| Compound | Symmetry | System | Theory | Volume per atom [A^3/atom] |
|---|---|---|---|---|
| Sr2AlBiO6 | I4/m | - | HSE | 12.5 |
| Al$_2$ScCNO | R$\bar{3}$m | uniaxially strained by -3% along [11$\bar{2}$0] | GGA-PBEsol | 10.9 |
| Ni$_3$Ti$_5$ | P4/mmm | - | GGA-PBEsol | 13.9 |
| V3In | Pm-3n | at 6 GPa | GGA-PBEsol | 14.3 |
| LaNa$_2$O$_6$I | R$\bar{3}$ | +2% (11$\bar{2}$0) biaxial strain | r²SCAN | 14.2 |
| Sn$_2$GeSi | R3m | - | HSE | 28.0 |
| NbTi$_3$ | Cmcm | - | r²SCAN+D3(BJ)-ATM+SOC | 17.2 |
| Mg2GeSe4 | I-42m | - | MS-PBEl | 28.7 |